First-principles data

crystal  space group  case  theory  remark  result
Zr4OsRu3Fe4Sn4  #215  -  OFR2  doubtful: it includes the strain energy of another functional's geometry  formation energy per atom -0.35 eV/atom
LaRh6In5 (010) surface  #65  13.6 Å thin film  GGA-PBEsol  -  density of states N(E) averaged over approximately EF ± 0.2 eV 0.545 states/eV per atom
LiCu3MnSe4  #215  -  HSE  -  largest on-site spin moment 3.913 μB
Nb  -  Pt_Nb, site fraction 1/32  GGA-PBEsol  -  density of states N(E) averaged over approximately EF ± 0.4 eV 1.266 states/eV per atom
NiAu2Sb6  #162  -  r²SCAN  -  unit cell dimension a 6.862 angstrom; c 5.465 angstrom
TiAg2 (10-11) surface  #191  8.9 Å thin film  HSE  -  calculated band gap Eg 0.00 eV
YAu4  C2/m  (110) surface, 10.6 Å film  rMS-RPBEl  -  work function 4.55 eV
V2Pt3Zn  #123  -  GGA-PBEsol  -  density of states N(E) averaged over approximately EF ± 0.2 eV 0.588 states/eV per atom
Bi4Se3SCl4  Pm  -  r2SCAN+D3(BJ)  -  crystal density 6.245 g/cc; mean distance to the closest neighbouring atom 2.790 angstrom; unit cell dimension a 7.212 angstrom; length of lattice vector b 4.006 angstrom; c 11.47 angstrom; cell angle beta (conventional cell) 90.20 degrees
AgAlSnSe4  Imma  P substituting for Se (next to 1 Ag, 2 Al and 1 Sn), 1 in 16  BEEF-vdW  -  substitution energy 1.56 eV
L12 TiRh3  -  Y_Ti, 12.5% Y-doped  GGA-PBEsol  -  density of states N(E) averaged over approximately EF ± 0.4 eV 0.909 states/eV per atom
ScAl3N4  #215  -  GGA-PBEsol  -  Debye temperature from elastic constants 725.5 K
Ru2Al3 (110) surface  #139  8.7 Å thin film  HSE  -  density of states N(E) averaged over approximately EF ± 0.2 eV 0.264 states/eV per atom
LaCoSi3  I4mm  Sr substituting for La, 1 in 5  r²SCAN  -  density of states N(E) averaged over approximately EF ± 0.4 eV 0.337 states/eV per atom
Cu7Sn  #225  -  GGA-PBEsol  doubtful  density of states N(E) averaged over approximately EF ± 0.4 eV 0.307 states/eV per atom
CoCl3  #12  Sn_Co, site fraction 1/8  r2SCAN+rVV10  doubtful: the cells may be in different spin or electronic states, so their differences needn't come from the stated change  total magnetization of the cell 27 μB; largest on-site spin moment 2.910 μB
Li2Hf3ZrN6  #8  -  HSE  doubtful: it includes the strain energy of another functional's geometry  ΔE_mix vs. P-3m1 LiHf2N3 and P-3m1 LiZr2N3 0.969 meV/atom
Ca3CrN3  Cmcm  (001) surface, 10.0 Å film  GGA-PBEsol  -  density of states N(E) averaged over approximately EF ± 0.2 eV 0.295 states/eV per atom; near-EF spin polarization 46.24 %; largest on-site spin moment 0.552 μB
Rh2NiZn3 (10-10) surface  #164  7.2 Å thin film  BEEF-vdW  -  calculated band gap Eg 0.00 eV
RhNi3Si2  #26  -  SevenNet-l3i5 (machine-learned potential)  without LO-TO splitting  highest phonon wavenumber at q = 0 (without LO–TO splitting) 414 cm⁻¹
TiRuNiAl  Pmmm  Au substituting for Ru, 1 in 8  HSE  -  density of states N(E) averaged over approximately EF ± 0.4 eV 0.497 states/eV per atom
Ti4V2C3N3  #156  -  r²SCAN  -  density of states N(E) averaged over approximately EF ± 0.4 eV 0.439 states/eV per atom
L12 TiAl3  #221  Ga_Al, site fraction 1/48  HSE  -  density of states N(E) averaged over approximately EF ± 0.4 eV 0.429 states/eV per atom
AuZn  #198  H_i^{×}, calculated in a cell of 32 atoms  GGA-PBEsol  -  density of states N(E) averaged over approximately EF ± 0.4 eV 0.205 states/eV per atom